First-principles data

formula; space group; system; method; remark; surface formation energy [J m-2]
InPb₂Se₄Tl; Cmmm, orthorhombic; (010) surface plane; r²SCAN; -; 0.23
Ni3In2S2; R-3m; (0001) surface, no spin; r²SCAN; -; 0.59
FePd₄; I4/m, tetragonal; (001) surface plane; r²SCAN; -; 1.75
Zn5Ga20O2N22; Imm2; (010) surface; r²SCAN; may be polar; 1.03